Calculated properties

compound, symmetry, theory, remark, K/μ, longitudinal wave speed cL [km/s], shear wave velocity [km/s], average elastic wave velocity vm [km/s], Debye temperature [K], minimum lattice thermal conductivity [W/m-K]
Ti6C5O, "C2/m, monoclinic", r2SCAN meta-GGA, "metallic, and in good metals electrons carry most of the heat", 1.30, 10.2, 6.31, 6.96, 960, 2.7